Computed values

When the splitting of a free YCl₃(NH₃) molecule into neutral YCl₂(NH₃) and Cl fragments is calculated with PBE0-D3(BJ)//ωB97X-D3(BJ) (remark: not checked against measurements), the bond dissociation energy at 0 K is 5.60 eV.
When the Langmuir–Hinshelwood step H* + TiCl₄* → TiCl₃* + HCl* over silicon-terminated C49-TiSi₂(021) (a < c < b cell) is calculated with RPBE//rev-vdW-DF2 (remark: the path may rise further; only an estimate, as no saddle converged; the top lies below the separated reactants or products), the activation barrier from the separately adsorbed reactants is 0.65 eV.
We ran PBEsol ΔSCF on r²SCAN+rVV10 geometries on a Ga atom (in C2H6Ga; bonded to 2 C, and to P of the surface) of reacted GaMe3 (split into C2H6Ga (on P) and CH3 (on In)) on clean (110) surface of InP (at a coverage of 0.68/nm²) (remark: not checked against measurements; other products may be lower) and found that its core-level Ga 2p3/2 binding-energy shift (relative to Ga bonded to 3 C in gaseous GaMe3) is -0.86 eV.
We ran r²SCAN on an O atom (bonded to 1 In, 1 Ga and 1 Zn; to 1 In, 1 Ga and 2 Zn without the defect; 2.84 Å from the defect) at an O vacancy (charge +2; the missing O was bonded to 1 In, 1 Ga and 1 Zn; nearest metals Zn at 2.3 Å, Ga at 2.7 Å, In at 3.0 Å, In at 3.1 Å and Ga at 3.4 Å) in amorphous In-Ga-Zn oxide (In:Ga:Zn = 2:1:2) (remark: such values missed their lab check; a learned potential made the glass) and found that its quadrupole coupling C_Q of ¹⁷O is -4.85 MHz and its field-gradient asymmetry η is 0.84.
We ran PW6B95-D3(BJ)//ωB97X-D3(BJ) on the metathesis reaction WCl₆ + BH₃ → WHCl₅ + BH₂Cl in the gas phase (remark: not checked against measurements) and found that its reaction enthalpy at 298 K is -14.6 kJ/mol.
When HfBr₄ on the bare Ta-terminated θ-TaN(0001) surface (coverage 1.12 per nm², reacted: split into HfBr2 (on Ta) and 2 × Br (on Ta), 2 Br-Hf bonds opened) is calculated with rev-vdW-DF2 (remark: the same calculation in r2SCAN+rVV10 missed its lab check; the surface is metastable, as it has a lower form; other products may be lower), the reactive adsorption energy from the gas (negative if exothermic) is -4.54 eV.
We ran BEEF-vdW on rev-vdW-DF2 geometries on an ordered monolayer of the phosphonic acid C12H27O3P (R-PO(OH)2 → RPO3* + H2, R = dodecyl) on clean Co(0001) single-crystal surface (3.17 molecules/nm², 1 per cell) (remark: not checked against measurements; uncertain by about 0.2 μB) and found that its change in the ferromagnetic slab's spin moment on coating is 0.2 μB per molecule.
We ran a collision-limit estimate on r²SCAN-D4//PBE0-D3(BJ) on the gas-phase reaction Y(OiPr)3 → Y(OiPr)2 + OiPr (remark: not checked against measurements) and found that its log10 of an upper bound on the high-pressure rate constant in s⁻¹ (200 °C) is -29.8, its log10 of an upper bound on the high-pressure rate constant in s⁻¹ (300 °C) is -21.3 and its log10 of an upper bound on the high-pressure rate constant in s⁻¹ (400 °C) is -15.4.
When the manganese interstitial in diamond cubic Si [Fd-3m, no. 227] (charge +2, spin 5/2, about Td symmetry, nucleus: Si with 4 Si at 2.35 to 2.43 Å and 1 Mn at 2.48 Å, 2.48 Å from the atom with the most spin, mean of 4 alike) is calculated with HSE06 (remark: the isotropic part lacks core polarization), the isotropic ²⁹Si hyperfine coupling a is 3.84 MHz and the axial ²⁹Si hyperfine coupling b (A∥ = a + 2b) is 0.98 MHz.
We ran r²SCAN + SOC + Boltzmann transport with a constant relaxation time on Na₂Li₅Sn₄ [R-3m, no. 166] (r²SCAN geometry) (remark: the same calculation in r2SCAN missed its lab check on Hall coefficients for a constant mean free path; so anisotropic that a polycrystal's value can lie far from the mean; numerically unsure, as it hardly conducts in one direction) and found that its ordinary weak-field Hall coefficient at 295 K (negative if electron-like) (field along a) is -1.16 ×10⁻¹⁰ m³/C, its ordinary weak-field Hall coefficient at 295 K (negative if electron-like) (field along c) is -2.09 ×10⁻¹⁰ m³/C and its ordinary weak-field Hall coefficient at 295 K (negative if electron-like) (averaged over directions) is -1.47 ×10⁻¹⁰ m³/C.
We ran ωB97M-V//ωB97X-D3(BJ) on the gas-phase dissociative electron attachment e⁻ + MoOCl → MoCl⁻ + O (remark: not checked against measurements; a ground state's spin is unsure) and found that its thermochemical threshold energy at 0 K is 4.93 eV.
When Ir on Al's site in InAl7N8 [Cm] (an ordered alloy, on the 4b site with 4 N neighbours at a mean 1.90 Å) is calculated with r²SCAN, the Bader charge of the Ir atom (defect charge +2) is 1.30 e, the Bader charge of the Ir atom (defect charge +1) is 1.06 e and the Bader charge of the Ir atom (defect charge 0) is 0.79 e.
When RuCp2 adsorbed on bare Pd(111) (coverage 0.95 per nm², intact) is calculated with r²SCAN+rVV10, the shortest bond from adsorbate C to surface Pd is 2.48 Å, the largest change in Ru-C bond length on adsorption is 0.023 Å and the largest change in C-C bond length on adsorption is 0.016 Å.
When an O atom (bonded to 2 In and 2 Zn; 2.96 Å from the defect) at interstitial H (charge -1; as a hydroxyl; nearest metals Zn at 2.3 Å, Zn at 2.5 Å, Zn at 2.6 Å, In at 2.7 Å and Zn at 3.0 Å) in amorphous In-Zn-O with In:Zn = 1:3 is calculated with r²SCAN (remark: not checked against measurements; a learned potential made the glass; it may ionize in a larger cell; metals trap two of the electrons, and in HSE06 such forms are almost never as stable as charge +1; without the cell's charged background, about 0.2 eV higher per unit of positive charge; with the core hole its sign may differ), the initial-state O 1s binding-energy shift (relative to its element's mean in the defect-free film) is 0.12 eV and the initial-state O 1s binding-energy shift (relative to the same atom without the defect) is -0.17 eV.
We ran HSE06 on r²SCAN+rVV10 geometries on Ca-doped GaN in the planar-constrained layered hexagonal phase (12.5% cation substitution, compensating vacancies at 4.17% of N sites) (cell and ions relaxed to zero stress, single Ga₄₂Ca₆N₄₆ SQS cell) (remark: this method missed its lab check) and found that its calculated band gap (counting any defect levels) is 1.08 eV.
When tetragonal (P42/nmc) ZrO2 with Sc on 12.5% of the cation sites and compensating vacancies on 3.12% of the O sites (stress-free, one quasi-random Zr28Sc4O62 cell) is calculated with PBEsol (remark: the same calculation in r2SCAN+rVV10 missed its lab check; the polar phase is strongly distorted), the energy relative to the polar Pca21 phase is -11.8 meV per formula unit.
When substitutional Br at a lattice site 3.9 Å below the stepped Ru(10-15) surface is calculated with rev-vdW-DF2, the height of Br above the clean surface's top atoms is -4.07 Å, the displacement of Br from the lattice site is 0.21 Å, the distance from Br to the nearest Ru is 2.53 Å, the Bader charge of Br is -0.20 e and the largest displacement of a host atom is 0.16 Å.
We ran HSE06 ΔSCF on an N atom (bonded to 1 H at 1.02 Å, 2 Si at 1.82 Å and 1 Ga at 2.01 Å; bonded to the added H; 1.2 Å into the amorphous Si3N4 from the interface at the metal face (0001) of Al0.25Ga0.75N) at interstitial H (charge +1; 1.5 Å into the amorphous Si3N4 from the interface at the metal face (0001) of Al0.25Ga0.75N) in a stack of Si₃N₄/Al₀.₂₅Ga₀.₇₅N system (polar Al₀.₂₅Ga₀.₇₅N orientations) (remark: atoms' shifts narrowly missed their lab check; one small model of the interface) and found that its core-level N 1s binding-energy shift (relative to the same atom without the defect) is 2.82 eV.
When a single Mo adatom on Al(100) is calculated with RPBE (remark: the same calculation in r2SCAN+rVV10 missed its lab check on barriers; the adatom is metastable, as it's lower once it enters or rearranges the surface; functionals disagree on its spin), the barrier for exchange with a surface atom is 0.110 eV.
When a Si atom (in Cl4H2NSi2; bonded to N, Cl and Si, and to O of the surface) of the adsorbed product of the step O-Si(SiCl3)Cl2* + NH3 → O-Si(SiCl3)Cl(NH2)* + HCl (earlier: Si2Cl6 binds at O-H and loses Cl as HCl; SiCl3 = trichlorosilyl) on α-cristobalite SiO₂(101) slab with single (Q3) silanols at a coverage of 4.9 nm⁻² (at a coverage of 0.61/nm²) is calculated with r²SCAN ΔSCF on r²SCAN+rVV10 geometries (remark: its lab check passed, but had no case like this; the product may have lower forms), the core-level Si 2p3/2 binding energy (from the vacuum level of the adsorbate-free surface, calibrated to one measured line) is 108.17 eV, the core-level Si 2p3/2 binding-energy shift (relative to the substrate's own line) is -0.48 eV, the initial-state part of the Si 2p3/2 shift (relative to the substrate's own line) is 0.11 eV and the final-state (screening) part of the Si 2p3/2 shift (relative to the substrate's own line) is -0.59 eV.
We ran r²SCAN-D4/SMD//B3LYP-D4 with 12 explicit outer waters on the aqueous equilibrium [In(H2O)6]³⁺ + CN⁻ ⇌ [In(CN)(H2O)6]²⁺ (ligand, in any protonation state: cyanide) (remark: the same calculation in ωB97M-V/SMD missed its lab check; the method's mean absolute error on like measurements is 1.9 log units) and found that its log10 of the binding constant at 25 °C is 4.9.
We ran BEEF-vdW on rescaled rev-vdW-DF2 geometries on inward diffusion of H at the Al/Ir-terminated IrAl(110) surface (the most weakly bound atom of an adsorbed layer of 9.8 H atoms/nm² (5 per cell), with the others left on the surface, from its most stable site up to 2.15 Å deep to that 2.15 to 4.3 Å deep) (remark: not checked against measurements) and found that its overall barrier (without zero-point energy) is 0.72 eV.
We ran HSE06 (partly with r²SCAN force constants) + T-matrix and Boltzmann transport on a vacancy on Ga's site in zinc-blende GaAs [F-43m] (charge -3, no free-carrier scattering) (remark: the same calculation in r2SCAN missed its lab check on dopants that give free carriers; the defect's scattering is probably a little low; the change in the bonds probably reaches beyond the atoms calculated; from a small supercell, whose images affect the defect strongly; a lower structure may have been missed; this charge state may not be the stable one) and found that its threshold defect concentration (lowering the lattice thermal conductivity at 300 K by 10%) is 4.7e+18 cm⁻³ and its threshold defect concentration (lowering the lattice thermal conductivity at 300 K by 50%) is 6.4e+19 cm⁻³.
We ran r²SCAN on a-SiO₂ (low density) containing one interstitial In atom (charge state +2, averaged over the lowest-energy site in each cell) (remark: the glass is a bond-switching model) and found that its Bader charge of In is 1.48 e and its net spin moment is 1 μB.
When the 36 Zn atoms in amorphous In-Zn oxide (In:Zn = 1:1) (defect-free, quenched sample 1) is calculated with LAK on r²SCAN geometries (remark: such values missed their lab check; a learned potential made the glass), the mean size of the quadrupole coupling C_Q of ⁶⁷Zn (over all) is 23.0 MHz, the mean size of the quadrupole coupling C_Q of ⁶⁷Zn (over the 33 bonded to 4 O) is 22.9 MHz and the mean size of the quadrupole coupling C_Q of ⁶⁷Zn (over the 3 bonded to 5 O) is 23.5 MHz.
When the gas-phase reaction SeHBr → SeH + Br is calculated with a collision-limit estimate on ωB97M-V//PBE0-D3(BJ) (remark: not checked against measurements), the log10 of an upper bound on the high-pressure rate constant in s⁻¹ (200 °C) is -6.4, the log10 of an upper bound on the high-pressure rate constant in s⁻¹ (300 °C) is -2.6 and the log10 of an upper bound on the high-pressure rate constant in s⁻¹ (400 °C) is 0.0.
When a Zn atom (neighbours O at 1.93, 1.98 and 2.01 Å; H at 1.68 Å; nearest metal In at 2.98 Å; 1.68 Å from the defect) at interstitial H (charge -1; as H on metal; nearest metals Zn at 1.7 Å, In at 1.9 Å, Ga at 2.4 Å, Zn at 3.2 Å and In at 3.3 Å) in amorphous In-Ga-Zn oxide (In:Ga:Zn = 3:1:2) is calculated with r²SCAN ΔSCF (remark: not checked against measurements; a learned potential made the glass; usually not the lowest form at this charge; without the cell's charged background, about 0.2 eV higher per unit of positive charge), the core-level Zn 2p binding-energy shift (relative to its element's mean in the defect-free film) is -0.04 eV.
When an O atom (bonded to 2 In and 2 Zn; 3.64 Å from the defect) at interstitial H (charge +1; as a hydroxyl; nearest metals Zn at 2.5 Å, In at 2.6 Å, Ga at 2.6 Å, In at 3.3 Å and Ga at 3.4 Å) in amorphous In-Ga-Zn oxide (In:Ga:Zn = 4:2:3) is calculated with HSE06 on r²SCAN geometries (remark: such values missed their lab check; a learned potential made the glass; includes a lasting rearrangement of the glass), the quadrupole coupling C_Q of ¹⁷O is -2.84 MHz.
We ran RPBE//r²SCAN+rVV10 on the ligand transfer F* + HCOOH → HCOO* + HF, which hands HCOO to a top Ga atom (originally bonded to 3 F and 2 O) on fluorinated β-Ga₂O₃ (010) surface with an F coverage of 11.6 nm⁻² (1.37 nm² slab cell) (remark: r2SCAN+rVV10 missed its lab check on barriers; a lower path may exist; the barrier may be largely the molecule's release from another site; the saddle may be that of another motion; the surface is metastable, as it has a lower form) and found that its activation barrier (from the adsorbed state) is 0.99 eV, its transition-state energy (relative to the separated reactants) is 0.35 eV and its reverse barrier (from the adsorbed products) is 0.83 eV.
We ran r²SCAN on interstitial F at the metastable form of the coincidence interface of tetragonal MoSi2(110) with O-terminated α-quartz SiO2(0001) (one solute atom per 1.59 nm², matched at 9:7 surface cells, rotated by 19°, SiO2 strained by 4.4% and 4%) (remark: this method missed its lab check; an idealized interface, with no sites tried inside the SiO2; the partner has distorted; the clean interface may be only metastable; the host has moments that may be an artifact; the conductor would break within itself first; the fracture surfaces are metastable; the bare oxygen-rich face may have a lower form) and found that its Rice-Wang change in the work of separation per solute atom (negative if embrittling) (solute on the MoSi2 fracture surface) is 0.23 eV and its change in the work of separation per area (solute on the MoSi2 fracture surface) is 0.02 J/m².
We ran HSE06 ΔSCF on an added F atom (bonded to 1 Ga at 1.86 Å and 1 Zn at 2.06 Å with an angle of 126°; 3.9 Å into the amorphous InGaZnO4 from the interface) at an O vacancy with added 2 F (charge 0; 2.9 Å into the amorphous InGaZnO4 from the interface) in a stack of amorphous SiO2 on amorphous InGaZnO4 (model 2) (remark: atoms' shifts narrowly missed their lab check; one small model of the interface; includes a wider rearrangement of the stack) and found that its core-level F 1s binding energy (from the valence band maximum of amorphous InGaZnO4, calibrated to one measured line) is 682.60 eV.
We ran r²SCAN ΔSCF on HSE06 geometries on an O atom (bonded to 2 Si at 1.56 to 1.75 Å with an angle of 136°; 2.3 Å from the defect's centre; 3.1 Å into the amorphous SiO2 from the interface) at interstitial H (charge -1; 4.5 Å into the amorphous SiO2 from the interface) in a stack of structural model 3 of SiO₂ on (001)-oriented Si (remark: atoms' shifts narrowly missed their lab check; one small model of the interface) and found that its core-level O 1s binding-energy shift (relative to the mean line inside the amorphous SiO2 without the defect) is -2.68 eV.